First-principles data

LAK on r2SCAN geometries gives a Zn atom (bonded to 4 O; 3.47 Å from the defect) at an O vacancy holding one H (charge -1; as H on metal; the missing O was bonded to 1 Ga and 2 Zn; nearest metals Zn at 1.4 Å, Ga at 1.6 Å, Zn at 2.3 Å, Zn at 3.2 Å and Zn at 3.3 Å) in amorphous Ga-Zn oxide (Ga:Zn = 1:2) (remark: such values missed their lab check; a learned potential made the glass; metals trap two of the electrons, and in HSE06 such forms are almost never as stable as charge +1) a quadrupole coupling C_Q of ⁶⁷Zn of -18.7 MHz.